Calculated properties

r²SCAN on HSE06 geometries predicts that aluminum-site calcium paired with aluminum-site germanium (CaAl–GeAl) in wurtzite aluminum nitride (P6₃mc) (charge -1, spin 1/2, about C1 symmetry, nucleus: N with 3 Al at 1.86 to 1.87 Å and 1 Ge at 1.97 Å, 1.97 Å from the atom with the most spin) (remark: this charge is never the stable one; in a test radical the isotropic part was over 25% off the all-electron value) has an isotropic ¹⁴N hyperfine coupling a of 73.1 MHz and an axial ¹⁴N hyperfine coupling b (A∥ = a + 2b) of 7.22 MHz.